Computed values

1. hexagonal lanthanum(III) oxide (P$\bar{3}$m1), Cu atom occupying a La lattice site, charge +1, spin 1/2, about C1 symmetry, nucleus: La with 7 O at 2.26 to 2.80 Å, 2.75 Å from the atom with the most spin: r²SCAN on HSE06 geometries (remark: a lower, rearranged state exists; the isotropic part lacks core polarization) ¹³⁹La isotropic hyperfine coupling constant -16.0 MHz, anisotropic ¹³⁹La hyperfine coupling constant b (A∥ = a + 2b) -1.65 MHz